DFT results

* CoCs$_2$O$_3$ (space group No. 64): DFT-r2SCAN max. atomic moment 2.75 Bohr magnetons, μ_0M_s 0.00 T, energy gain of the FM state over the most stable alternative spin configuration -301 meV per magnetic atom
* Bi$_2$MnS$_6$Sn (space group No. 12): r2SCAN+rVV10 max. atomic moment 4.33 Bohr magnetons, μ_0M_s 0.00 T, energy gain of the FM state over the most stable alternative spin configuration -14 meV per magnetic atom